When the 119Sn Mössbauer spectrum of Rb2SnW3O12 (space group C2) is calculated with r2SCAN, the isomer shift at Sn nuclei (CaSnO3 or SnO2 standard) is -0.03 mm/s, the quadrupolar splitting for Sn is 0.13 mm/s, the Vzz at the Sn nucleus is -1.42 ×10²¹ V/m² and the asymmetry parameter η of the Sn EFG tensor is 0.72.